Simulation summary

r2SCAN+rVV10+SOC predicts that Ta$_{2}$MoN$_{3}$ (P$\bar{6}$m2) has a D(E) averaged from about 0.4 eV below to about 0.4 eV above E$_{F}$ of 0.330 states/eV per atom.

r2SCAN+rVV10 predicts that the point defect As$_{Te}$ (site 2 of 2) in Pt$_{2}$S$_{2}$SeTe (P3m1) (1/6 substitution) has a D(E) averaged from about 0.4 eV below to about 0.4 eV above E$_{F}$ of 0.175 states/eV per atom.

DFT (LDA) predicts that cubic Laves phase TiCo$_{2}$ has a D(E) averaged from about 0.4 eV below to about 0.4 eV above E$_{F}$ of 1.425 states/eV per atom.

DFT-r2SCAN gives La$_{2}$Au$_{4}$Ga$_{3}$Al (C222) a D(E) averaged from about 0.4 eV below to about 0.4 eV above E$_{F}$ of 0.460 states/eV per atom.